First-principles data

Calculations on K₄YNp₃O₁₂ (Im3̄m) with r2SCAN shifted to the HSE06 gap yield a refractive index n (λ → ∞) of 2.03, a high-frequency dielectric constant ε_∞ of 4.13, a RI at 589 nm of 2.12, a direct absorption edge (α = 1 μm⁻¹) of 2.85 eV, a calculated offset of the absorption onset above the band gap of 0.16 eV and a direct absorption edge (α = 10 μm⁻¹) of 3.03 eV.